Calculated properties

crystal & symmetry & method & remark & formation energy [eV per atom] \\
\hline
ScZrIn & P63/mmc & DFT-HSE06 & - & -0.4 \\
Al3 As1 P2 & No. 21 & rSCAN & doubtful: it includes the strain energy of another functional's geometry & -0.7 \\
Ga3 P1 Sb2 & No. 156 & DFT-PBEsol & - & -0.1 \\
Co2 Cu1 Hf1 & No. 123 & PET-OMat-S (machine-learned potential) & - & -0.2 \\
Cu1 I1 O6 Sr1 & No. 149 & DFT-HSE06 & - & -1.0 \\
Cs2 O2 Pd1 & No. 36 & DFT-PBEsol & - & -1.0 \\
Nb1 Se4 Zr1 & No. 10 & vdW-DF3-opt2 & - & -1.1 \\
Cd2Zn2SSe3 & R3m & optPBE-vdW & - & -0.7 \\
C2 Hg2 N1 P3 & No. 4 & r²SCAN+rVV10 & - & 0.5 \\
ordered CsAsTe$_{0.5}$S$_{0.5}$Se$_2$ & No. 1 & PET-MAD-S 1.6 (machine-learned potential) & - & -0.5 \\
Ag1 Cu2 Pt1 & No. 187 & DFT-HSE06 & doubtful: it includes the strain energy of another functional's geometry & -0.1 \\
Ni1 Sb1 Se1 & No. 31 & DFT-r2SCAN & - & -0.3 \\
TiTaWMo & Pm & DFT-PBEsol & - & -0.1 \\
Ag1 Hg2 S1 Sc1 Se3 & No. 8 & DFT-r2SCAN & - & -0.7 \\
Bi1 K3 O9 Ta2 & No. 164 & vdW-DF-C09 & doubtful: it includes the strain energy of another functional's geometry & -2.4 \\
Ag1 Mg2 Pd1 & No. 225 & DFT-HSE06 & doubtful: it includes the strain energy of another functional's geometry & -0.5 \\
CsNbI6 & R-3m & SCAN+rVV10 & - & -1.0 \\
Pb3Si5 & R3m & SCAN & doubtful: it includes the strain energy of another functional's geometry & 0.4 \\
H6 Ir1 Y1 & No. 166 & DFT (LDA) & - & -0.7 \\
BeCdSi2As4 & I-4 & DFT (LDA) & - & -0.1 \\
Al1 O4 Rb1 Si1 & No. 82 & DFT-r2SCAN & - & -3.0 \\
Sc4InSiC2 & P-6m2 & DFT-r2SCAN & - & -0.7 \\
As2 Ga3 P1 & No. 25 & DFT (LDA) & doubtful: it includes the strain energy of another functional's geometry & -0.4 \\
BaMg2AsSb & P3m1 & DFT-r2SCAN & - & -1.0 \\